First-principles data

Q: What does DFT-r2SCAN give for the (100) surface of SrNi4Sn2 (space group I4/mcm)?
A: The adsorption energy of whole CH4 in r2SCAN is -0.20 eV.

Q: What does DFT-r2SCAN give for L12 Pd3Cr?
A: The density is 10.46 g/cm³, the energy above competing phases is -22 meV/atom, the cohesive energy is 4.11 eV/atom and the states at Fermi level is 1.35 per eV per atom.

Q: What does DFT-r2SCAN give for Ac5C2Br9 (space group P-1)?
A: The shear modulus is 14 GPa and the Young's modulus is 37 GPa.

Task: estimate the r2SCAN+rVV10 result for wurtzite InN (space group P6_3mc, no. 186).
Answer: formation energy -0.15 eV per atom
Measurements on it find a formation enthalpy of -17 kJ/mol, or -0.09 eV/atom.

Q: What does DFT-r2SCAN give for Ni-lizardite (Ni3Si2O9H4)?
A: The volume is 9.8 Å³ per atom.

Q: What does DFT-r2SCAN give for CuNa2O2 (space group Immm, no. 71)?
A: The volume is 12.9 Å³ per atom.

Task: estimate the DFT-r2SCAN result for Sn13Fe2 (space group P-1, no. 2).
Answer: formation energy 0.20 eV per atom

Task: estimate the r2SCAN+rVV10 result for Pd3Se2 (11-23) (space group R32, no. 155).
Answer: surface energy 0.87 J/m²